First-principles data

formula, system, functional, remark, segregation energy from a substitutional site in bulk CoSi2 (negative if bound) [eV]
P substituting for Co at the Σ9 (221)[1-10] symmetric tilt grain boundary in fluorite CoSi2, "substituting for Co 0.6 Å from the boundary plane, one solute atom per 1.27 nm²", DFT-r2SCAN, not checked against measurements, 0.06